First-principles data

Task: estimate the B3LYP-D4/C-PCM with no outer waters result for the [Zn(C₂H₇NO)₂(H₂O)₂]2+ cation in aqueous media (octahedral, singlet, ligand bound by 2 alcohol OH and 2 amine N, protonated at coordinated alcohol O ×2; ligand, in any protonation state: ethanolamine).
Answer: shortest bond length from Zn to the ligand's amine N 2.100 Å, longest bond length from Zn to the ligand's amine N 2.113 Å, shortest bond length from Zn to the ligand's alcohol OH 2.205 Å, longest bond length from Zn to the ligand's alcohol OH 2.233 Å, shortest zinc–water bond length 2.154 angstrom and largest Zn–O_w bond distance 2.171 angstrom